1. PbCa4Te5 (110) (I4/mmm), 9.5 Å slab: DFT (LDA) IP 4.9 eV
2. CdS (101) (P4_2/mnm), 10.7 Å slab: DFT (LDA) IP 6.2 eV [experimental value: CdS (P63mc): ionisation energy = 7.21 eV]
3. SrHOBr (010) (C2/m), 4.2 Å slab: r²SCAN+D3(BJ) IP 6.4 eV
4. α-Li2O (110), 14.6 Å slab: DFT-PBEsol IP 4.9 eV
5. double perovskite TiZnLa2O6 (010), 5.6 Å slab: DFT-HSE06 IP 6.1 eV
6. CuKTe (11-20) (P-6m2), 11.0 Å slab: HISS IP 4.7 eV
7. PbSbO2I, slab cut parallel to the (110) plane, approximately 11 Å thick, indexed in the ordered unit cell, with Br on the outermost I sites: DFT-PBEsol IP 5.9 eV
8. BaGd2PdO5 (P4/mbm), (101) surface, 6.5 Å film: DFT-r2SCAN IP 4.1 eV
9. HgSnS2 (11-20) (R-3m), 3.6 Å slab: DFT-PBEsol IP 5.1 eV
10. Cs2PoCl2Br4 (101) (I4/mmm), 18.8 Å slab: r²SCAN+SOC IP 6.5 eV
11. Sn3TiS7Se (Pm), 2D slab, 1L nanosheet: HSE06+D3 IP 6.7 eV
12. Sr4Bi2O (I4mm), (100) surface, 5.0 Å film: DFT-PBEsol IP 2.5 eV
13. Ca2Cu2PAs (P-6m2), (11-20) surface, 6.1 Å film: N12-SX IP 4.3 eV
14. GaSF, sheet: BLYP IP 8.2 eV
15. Hg4BeTe5 (010) (Cm), 6.7 Å slab: HSEsol IP 5.5 eV
16. HgCdMgS3, slab cut parallel to the (010) plane, t_film ≈ 8 Å, surface ∥ parent {100}_tet, Se replacing the outermost S: HISS IP 6.4 eV
17. LuHOSe (100) (P2_1/m), 15.2 Å slab: N12-SX IP 5.5 eV
18. MgCd2Sn2Se5 (R3m), (11-20) surface, 8.1 Å film: DFT-HSE06 IP 5.2 eV
19. tetragonal TlS (101) (I4/mcm), 5.1 Å slab: DFT-PBEsol IP 4.9 eV
20. RhSbS (001) (P2_13), 12.0 Å slab: DFT (LDA) IP 5.1 eV
21. InScY2N4 (100) (Pmm2), 11.9 Å slab: DFT-r2SCAN IP 3.7 eV
22. BiYO2I2, 2D slab: HISS (remark: doubtful) IP 7.2 eV
23. Sn5HgSe6 (C2/m), (010) surface, 12.5 Å film: DFT (LDA) IP 4.6 eV
24. SnPb4Se4Te (010) (Cm), 4.3 Å slab: DFT-HSE06 IP 5.0 eV
25. BaZnGe, (11-20) film, about 9 Å thick: DFT-r2SCAN IP 3.0 eV
26. TlSe-type InKS2 (101), 12.6 Å slab: DFT-r2SCAN IP 4.9 eV
27. AlIn2As3 (010) (Imm2), 18.9 Å slab: DFT-PBEsol IP 5.0 eV
28. HgS (100) (Pmmn), 4.2 Å slab: DFT-PBEsol IP 5.8 eV [experimental value: HgS (phase not stated): ionisation energy = 5.9 eV (photoelectric threshold)]
29. AlCd2AgS4 (100) (I-42m), 8.6 Å slab: DFT-PBEsol IP 6.2 eV
30. MgZnTe2 (Pna21), (010) surface, 4.4 Å film: HISS IP 6.7 eV
31. LaFI2 (P6_3/mmc), 2D slab, thickness of 4 layers: BLYP+D3(BJ) IP 6.1 eV
32. Pb2SnSTe2 (P3m1), (11-20) surface, 11.0 Å film: DFT-r2SCAN IP 4.7 eV